Simulation summary

According to r2SCAN, LiNbO3-type TiMgO3 (uniaxial strain ε = -1% along [0001]) has a strain energy per atom of 0.875 meV/atom and a σ (uniaxial, tension positive) of -2.458 GPa.
According to r2SCAN, BN (space group F-43m) (+2.25% shear strain between [110] and [001]) has a strain energy per atom of 4.342 meV/atom and a shearing stress of 10.49 GPa.
At the vdW-DF-cx level, tetragonal AuRbC2 (space group P4/mmm) (under uniaxial strain of -4.5% in the [001] direction, other dimensions fixed) shows a strain energy per atom of 75.68 meV/atom and a σ (uniaxial, tension positive) of -22.70 GPa.
According to SOGGA11, InAl2B2N5 (space group Imm2) (+3% uniaxial strain along [001]) has a strain energy per atom of 8.733 meV/atom and a σ (uniaxial, tension positive) of 10.60 GPa.
At the PBEsol level, rhombohedral ordered Sc0.5Al0.5N (space group R3m) (under uniaxial strain of +3% in the [0001] direction, other dimensions fixed) shows a strain energy per atom of 10.98 meV/atom and a σ (uniaxial, tension positive) of 9.536 GPa.
At the PET-MAD-S 1.6 (machine-learned potential) level, orthorhombic CsNO3 (space group Pmmn) (+2% (100) biaxial strain, out-of-plane dimension fixed) shows a strain energy per atom of 2.287 meV/atom and a ⟨σ_∥⟩ (tension positive) of 0.991 GPa.
At the PBEsol level, Sn4STe3 (space group R-3m) (-1% uniaxial strain along [11-20]) shows a strain energy per atom of 0.492 meV/atom and a σ (uniaxial, tension positive) of -0.532 GPa.
At the PBEsol level, fluorite-type SrCl2 (space group Fm-3m) (+1.2% equibiaxial strain in (111)) shows a strain energy per atom of 0.939 meV/atom and a ⟨σ_∥⟩ (tension positive) of 0.528 GPa.
According to rigid-ion Morse (force field), rutile SnO2 (space group P42/mnm) (uniaxial strain ε = +1.2% along [100]) has a strain energy per atom of 0.970 meV/atom and a σ (uniaxial, tension positive) of 2.182 GPa.
According to PBEsol, rhombohedral ScK2RbCl6 (space group R-3) (under uniaxial strain of +1.5% in the [11-20] direction, other dimensions fixed) has a strain energy per atom of 0.635 meV/atom and a σ (uniaxial, tension positive) of 0.426 GPa.
At the MACE-MPA-0 (machine-learned potential) level, monoclinic In2ScYN4 (space group C2/m) (+1.2% equibiaxial strain in (001)) shows a strain energy per atom of 2.660 meV/atom and a ⟨σ_∥⟩ (tension positive) of 2.652 GPa.
At the r2SCAN level, tetragonal ordered In0.5Al0.5P (space group P-4m2) (+3% (100) biaxial strain, out-of-plane dimension fixed) shows a strain energy per atom of 23.02 meV/atom and a ⟨σ_∥⟩ (tension positive) of 5.019 GPa.
At the PET-OMAD-S+D3(BJ) (machine-learned potential) level, orthorhombic tridymite (SiO2) (space group C2221) (+2% (100) biaxial strain, out-of-plane dimension fixed) shows a strain energy per atom of 3.372 meV/atom and a ⟨σ_∥⟩ (tension positive) of 1.849 GPa.
According to PET-OMAD-S (machine-learned potential), orthorhombic GeS2 (space group Fdd2) (under +1.5% shear between [001] and [010]) has a strain energy per atom of 0.129 meV/atom and a shearing stress of 0.082 GPa.
At the LDA level, 4H-Ag (+1% equibiaxial strain in (0001)) (remark: doubtful) shows a strain energy per atom of 1.965 meV/atom.
At the SOGGA level, scheelite WCaO4 (under +1.5% shear between [001] and [110]) shows a strain energy per atom of 0.249 meV/atom and a shearing stress of 0.414 GPa.